amorphous SiO2 with 4.1 OH per nm², reaction O-[C2H6ClSi]* + MoCl5 → O-MoCl4* + [C2H6ClSi]Cl at a full inhibitor layer of dichlorodimethylsilane (bound by SiMe2Cl2 + H* → SiC2H6Cl* + HCl; 2.8 per nm²), less one molecule per cell,, 1.45 nm² cell, gas at 10 Pa | transition-state theory on r²SCAN+rVV10 (remark: not checked against measurements; from a constrained structure, not a true saddle; one patch of a glass that a learned potential made; the slab has a lower form; the true top may be higher; with estimated vibrations) | log₁₀ of the net reaction rate per surface site (s⁻¹) at 250 °C, side reactions ignored -7.0 | log₁₀ of the net reaction rate per surface site (s⁻¹) at 400 °C, side reactions ignored -5.7 | log₁₀ of the net reaction rate per surface site (s⁻¹) at 550 °C, side reactions ignored -4.9
gaseous CH2=CHCN, name: acrylonitrile | binary-encounter-Bethe (BEB) theory on Hartree-Fock orbitals with an ωB97M-V threshold (remark: not checked against measurements) | peak position of the electron-impact ionization cross section 81 eV
a free-standing (10-10) film of 5 cation layers cut from wurtzite (P63mc) ZnO, bare | r²SCAN+rVV10 (remark: not checked against measurements) | mean d(M–O_3c) at the surface 1.89 Å | average Bader charge on surface O atoms bonded to 3 cations -1.22 e | mean d(M–O_4c) at the surface 1.95 Å | average Bader charge on surface O atoms bonded to 4 cations -1.25 e
Al1 Sb1, Cl_{i}, each chemical potential set to the energy per atom of the pure element | rev-vdW-DF2 with HSE06 band edges (remark: a lower state may be missing; not checked against measurements) | formation energy (E_F = E_g/2) -0.09 eV | thermodynamically stable charge state at E_F = E_VBM + E_g/2 -1 e
electron-impact polar dissociation of AlH gas to H⁻ + Al⁺ | B2GP-PLYP-D3(BJ)//ωB97X-D3(BJ) (remark: not checked against measurements) | thermochemical threshold at 0 K 8.33 eV
gas-phase reaction InF → In + F | a collision-limit estimate on ωB97M-V//PBE0-D3(BJ) (remark: not checked against measurements; spin-orbit coupling is treated only roughly) | upper limit of log10 k∞ (k∞ in s⁻¹) at 200 °C -42.3 | upper limit of log10 k∞ (k∞ in s⁻¹) at 300 °C -32.3 | upper limit of log10 k∞ (k∞ in s⁻¹) at 400 °C -25.3
H/Si(001)-(2×1), H-covered everywhere but the reaction site, reaction SiH2Cl2(g) → SiH2Cl* + Cl* (dissociative adsorption) at the two atoms of one dimer (bare Ge and bare Ge), 2.36 nm² surface cell | transition-state theory on ωB97M-V//r²SCAN+rVV10 (remark: r2SCAN+rVV10 missed its lab check on barriers) | log10 of the rate constant in s⁻¹ from the adsorbed state at 800 °C 9.9 | log10 of the rate constant in s⁻¹ from the adsorbed state at 1000 °C 10.2
alpha-Al2O3, Se_{O} | DD-RSH-CAM (remark: this charge state isn't settled) | minimum Se–Al interatomic distance in charge state 0 2.15 Å | Se off-site displacement, q = 0 0.15 Å
a-HfO2 (6.7 OH/nm²), reaction [C5H7O2]* + HfCp(NMe2)3 → NMe2* + [C5H7O2]Hf(C5H5)(NMe2)2* (HfCp(NMe2)3 = (cyclopentadienyl)tris(dimethylamido)hafnium) at a full inhibitor layer of acetylacetone (enol) (bound by Hacac + OH* → C5H7O2* + H2O; 3.3 per nm²), 1.19 nm² supercell | r²SCAN+rVV10 (remark: not checked against measurements; a higher saddle may lie on the way; from a constrained structure, not a true saddle; one patch of a glass that a learned potential made) | apparent activation energy relative to the separated reactants 1.45 eV | surface reaction barrier starting from the adsorbed state 2.18 eV
bare (111) face of Pt, one impact of a neutral 4 eV Xe atom, incidence angle 45° from the surface normal, impact parameters 1.53 and 1.54 Å to two top-layer Pt atoms, slab at 0 K, depth measured from the topmost host atom, positive inward | r²SCAN molecular dynamics (remark: one trajectory, not a mean) | slab KE at t = 466.3 fs 0.44 eV
non-crystalline InGaZnO4 formed by cooling at 3 kelvin per picosecond, Ga atom (bonded to 4 O; 3.89 Å from the defect) at an O vacancy (charge 0; the missing O was bonded to 3 In; nearest metals In at 1.9 Å, In at 2.0 Å, In at 2.1 Å, Zn at 2.9 Å and Ga at 3.4 Å) | r2SCAN (remark: such values missed their lab check; a learned potential made the glass) | quadrupole interaction constant C_Q of the ⁷¹Ga nucleus 22.2 MHz | electric-field-gradient (EFG) asymmetry η 0.15
decomposition of surface-bound CH3N(C)CH2 to surface-bound CH3N(C)CH and hydrogen adatom on Rh(111) | harmonic transition-state theory on r²SCAN+rVV10//rev-vdW-DF2 (remark: the same calculation in rev-vdW-DF2 missed its lab check on barriers; the slab's lower magnetic state isn't used) | log10 k_fwd (s⁻¹) at 200 °C 6.6 | log10 k_fwd (s⁻¹) at 300 °C 7.9 | log10 k_fwd (s⁻¹) at 400 °C 8.8 | log10 of the reverse rate constant in s⁻¹ at 300 °C, per site at unit coverages 7.5